Computed values

Q: What does r²SCAN (VASP) give for one Al atom replacing Si at a (6,2) stacking fault (double Shockley type) on the (0001) plane of CSi in P6₃mc (4H polytype, Zhdanov numbers counted towards the Si face, charge -1, relative to its hexagonal site in the bulk on the polar fault's lower-energy side) (remark: not checked against measurements; uncertain by about 0.01 eV from the potential step across the fault)?
A: The relative defect energy ΔE at a cubic (k) site 0.9 Å from the fault mid-plane towards the anion-polar face is 0.212 eV, the E_seg (cubic stacking, 1.6 Å from the fault midplane toward the cation face) is 0.146 eV, the relative defect energy ΔE at a cubic (k) site 3.5 Å from the fault mid-plane towards the anion-polar face is 0.273 eV, the E_seg (cubic stacking, 4.1 Å from the fault midplane toward the cation face) is 0.074 eV and the E_seg (cubic stacking, 14.2 Å from the fault midplane toward the cation face) is 0.007 eV.

Task: estimate the PBEsol on rescaled r²SCAN geometries (VASP) result for Zn on Ga's site at the antiphase boundary on (110) in GaAs in F-43m (after sliding sideways from the ideal structure, charge -1, relative to its site in the bulk) (remark: not checked against measurements).
Answer: site energy at 0.9 Å from the fault center with 1 Ga and 3 As neighbors 0.187 eV and E_seg (3.0 Å from the fault midplane, coordinated by 4 As) -0.051 eV

Q: What does PBEsol on rescaled r²SCAN geometries (VASP) give for Al_Ge at the (111) intrinsic stacking fault in Ge in Fd-3m (charge 0, with its carrier, as in a heavily doped crystal, relative to its site in the bulk) (remark: not checked against measurements)?
A: The relative energy of the site with local hexagonal stacking at a distance of 0.4 Å from the middle of the fault is -0.046 eV and the relative energy of the site with local hexagonal stacking at a distance of 2.9 Å from the middle of the fault is -0.038 eV.